Calculated properties

DFT-r2SCAN predicts that Bi substituting for C at the (111) coherent twin boundary in C (carbon) (space group Fd-3m, cubic) (charge +1) has a Bader charge on Bi at the site closest to the fault plane of 1.66 e, a nearest-neighbour distance of Bi at the site closest to the fault plane of 1.926 Å, a net atomic charge of Bi from Bader analysis, far from the fault of 1.68 e and a nearest-neighbor distance of Bi far from the fault of 1.923 Å.